Calculations on TaNbSnO6 (space group C2) with PBEsol0+SOC yield a V/N of 12.6 Å^3/atom.
With r2SCAN+SOC, we obtain for θ-NTa (space group P-6m2, no. 187) a density of states within about 0.4 eV of the Fermi energy of 0.034 states/eV per atom.
Calculations on CrMo2N6Ta2W (space group Cm, no. 8) with PET-OMat-S (machine-learned potential) yield a V/N of 10.1 Å^3/atom.
With r2SCAN meta-GGA, we obtain for FeCoPd2P2 (space group P-4m2) an a of 3.610 angstrom, a lattice parameter c of 5.762 angstrom, a crystallographic density D_x of 8.615 g/cm^3, an average nearest-neighbor distance ⟨d_NN⟩ of 2.223 angstrom and an average distance from P to its 5 nearest neighbors of 2.208 angstrom.
With r2SCAN meta-GGA, we obtain for the Zr_Bi× defect in Bi2TiZr6 (space group P31m, no. 157) (27-atom cell) a mean radial displacement of the defect's first coordination shell (positive outward) of -0.049 angstrom and a maximum displacement of a host atom from its unrelaxed position of 0.196 angstrom.
With r2SCAN+D3(BJ)-ATM, we obtain for the (100) surface of InAl2As3 (space group Pmn21) (4.1 Å film) a surface formation energy of 0.70 J m⁻².
Calculations on Cs4La4SSe3Te4 (space group R3m, no. 160) with DFT (PBEsol) yield a hole conductivity effective mass (directional harmonic mean) of 0.556 m₀, a modulus of rigidity (Hill average) of 16.67 GPa, an isotropic Young's modulus in the Voigt–Reuss–Hill (VRH) scheme of 42.34 GPa, an elastic constant C11 of 54.25 GPa, an elastic constant C12 of 17.28 GPa and an elastic constant C13 of 20.16 GPa.
With r2SCAN meta-GGA, we obtain for Au5MnZn2 (space group Pbam, no. 55) a density of states within about 0.4 eV of the Fermi energy of 0.328 states/eV per atom, a DOS spin polarization near E_F of -14.36 % and a largest local spin magnetic moment μ_spin of 4.244 μ_B.
With HISS, we obtain for Cd5S2Se2Te (space group Cm) a theoretical E_gap of 1.57 eV.
With LAK, we obtain for AlBSb2 (space group I-42d, no. 122) a hole conductivity effective mass (directional harmonic mean) of 0.333 m₀.
With HSE06 hybrid DFT, we obtain for the Si_In defect in Ge2In2O7 (space group Fd-3m, no. 227) (1 in 8) a theoretical largest eigenvalue gap in the neighborhood of the Fermi level of 2.773 eV and a theoretical energy gap between occupied and unoccupied states of 0.000 eV. As measured, undoped Ge2In2O7 (C2/m) has a band gap of 4.43 eV.
Calculations on AlAu2SrZn (space group F222, no. 22) with r2SCAN meta-GGA yield an a of 6.102 angstrom, a unit-cell parameter b of 6.140 angstrom, a lattice parameter c of 11.46 angstrom, a crystallographic density D_x of 8.881 g/cm^3, an average nearest-neighbor distance ⟨d_NN⟩ of 2.753 angstrom and an average distance from Al to its 4 nearest neighbors of 2.599 angstrom.
Calculations on the As_Si defect in andalusite (Al2O5Si) (1 in 4) with mBJ yield a M_tot per cell of 1 μ_B and a largest local spin magnetic moment μ_spin of 0.286 μ_B.
With vdW-DF-cx, we obtain for FeGaIr2PdTi2Zn (space group I2_12_12_1, no. 24) a density of states within about 0.4 eV of the Fermi energy of 0.382 states/eV per atom, a DOS spin polarization near E_F of 7.82 % and a largest local spin magnetic moment μ_spin of 0.497 μ_B.
Calculations on B2 CuPd (space group Pm-3m, no. 221) with BEEF-vdW yield a density of states within about 0.4 eV of the Fermi energy of 1.085 states/eV per atom.
With HSE06 hybrid DFT, we obtain for a neutral Rh vacancy (4-fold site) in LaRh6Si3Sb (space group P-6m2) (33-atom cell) a density of states within about 0.4 eV of the Fermi energy of 0.307 states/eV per atom.